[the study of a defect in DD-RSH-CAM (with r²SCAN's lattice and size correction)] InY3O6 (R-3, rhombohedral), In self-interstitial (In_i): defect's donor level by DD-RSH-CAM, below the conduction-band bottom = 1.81 eV, defect's acceptor level by DD-RSH-CAM, above the valence-band top = 4.75 eV, defect's deepest level by DD-RSH-CAM, from the nearer band edge = 2.27 eV
[r²SCAN] (001) AlOF surface (Pnma, orthorhombic): surface energy = 1.30 J/m²
[r²SCAN, for its lowest face] Re2ScO6 (P2_1/c, monoclinic): surface energy = 1.49 J/m², work function = 5.47 eV
[LDA] Cu6La2Sr (P6/mmm, hexagonal): volume = 19.4 Å³ per atom
[r²SCAN+rVV10] SnHf3O8 (P-1, triclinic): density = 9.39 g/cm³, energy above competing phases = 40 meV/atom, cohesive energy = 7.21 eV/atom
[r²SCAN+rVV10] MoSn4Cd3Cu8Te8Se8 (Cm, monoclinic): volume = 26.7 Å³ per atom
[an optimally tuned hybrid (PBE-based, with a spin-orbit correction)] Tl3AsO4 (P6_3, hexagonal): computed excess of the least direct gap over the band gap, by the optimally tuned hybrid = 0.21 eV
[HSE] Nb3BaO7N (Cm, monoclinic): net magnetic moment = 0.00 μB per atom